the reaction 6 MoOCl3(g) → Mo(s) + 4 MoOCl4(g) + MoO2Cl2(g) was studied in r2SCAN+rVV10//rev-vdW-DF2 (remark: this method missed its lab check, putting depositions too far uphill), where its ZPE-uncorrected reaction energy (electronic energies only) equals -0.24 eV, its thermodynamic driving force as ΔG of reaction at 200 °C, each gas at 1 bar equals 1.70 eV, its thermodynamic driving force as ΔG of reaction at 300 °C, each gas at 1 bar equals 2.09 eV and its thermodynamic driving force as ΔG of reaction at 400 °C, each gas at 1 bar equals 2.48 eV.